Simulation summary

| formula | symmetry | system | functional | result | lab value |
|---|---|---|---|---|---|
| Be2Zr3ScB6 | P6/mmm | spin-orbit: if heavy | DFT-r2SCAN | ρ(300 K) for 8 nm × 8 nm wire (r2SCAN, SOC-corrected where applicable) 27.4 μΩ cm | - |
| LiZnGaGeP2S2 | P-421m | - | DFT-HSE06 | volume per atom 20.1 A^3/atom | - |
| MgAg2F8 | P21/c | - | DFT-r2SCAN | rigidity modulus 18 GPa; elastic modulus (E) 45 GPa | - |
| AgGeTaO5 | C2/c | - | DFT-r2SCAN | total magnetic moment per atom 0.00 μB per atom | - |
| Bi2Mg | R-3m | NSP calculation | r2SCAN+rVV10 | formation energy from the elements -0.01 eV/atom | - |
| chalcopyrite CdSiAs2 | I-42d | - | DFT-r2SCAN | ρ 5.04 g/cm³; E_compound − E_competing phases -48 meV per atom; cohesive energy 3.07 eV/atom | density = 5.12 g/cm³ (chalcopyrite, 298 K, X-ray) |
| Au3InO6 | C2/m | - | strained cells' stresses (r2SCAN) | input longitudinal modulus for the AMSET calculation 160 GPa | - |
| BaYAlTiO6 | Pc | - | at 0 K, r2SCAN | maximum rij^S 35.40 pm/V; highest clamped EO figure of merit n³r 377.5 pm/V; max. n³r^S/ε (ε parallel to the field) 4.64 pm/V | - |